Computed values

| Formula | lab value | Functional | Formation energy [eV/atom] |
|---|---|---|---|
| L10 HgPd | formation enthalpy = -11.3 kcal/mol | r²SCAN | -0.23 |